Computed values

Task: estimate the PBEsol+D3(BJ) result for B2AsN (space group P-4m2).
Answer: alloy formation enthalpy from the F4̄3m parent compounds BN and BAs 708.8 meV per atom